Crystal & Symmetry & System & Theory & Result \\
\hline
RbGeIO$_6$ & P312, No. 149 & at T = 300 K & DFT (r2SCAN) & median velocity of phonons carrying heat along the worst-conducting direction 1.7 km/s; median lifetime of heat-carrying phonons along the direction of lowest thermal conductivity 12 ps \\
Y$_2$CS & R$\bar{3}$m, No. 166 & - & DFT (r2SCAN) & averaged Y self-IFC 158 N/m; averaged C self-IFC 122 N/m; averaged S self-IFC 119 N/m \\
Ge$_4$SiS$_6$ & Cc, No. 9 & n-type carriers & HSE06 + spin-orbit coupling & S (900 K, doping 1e+18 cm⁻³) -700 μV/K; S (900 K, doping 1e+19 cm⁻³) -502 μV/K; S (900 K, doping 1e+20 cm⁻³) -305 μV/K; S (900 K, doping 1e+21 cm⁻³) -119 μV/K \\
MoTeO$_6$ & R$\bar{3}$, No. 148 & p-type carriers & r2SCAN + spin-orbit coupling & (S²σ/τ)_max at T = 300 K 21 ×10¹⁰ W/(m K² s); (S²σ/τ)_max at T = 600 K 43 ×10¹⁰ W/(m K² s); (S²σ/τ)_max at T = 900 K 56 ×10¹⁰ W/(m K² s) \\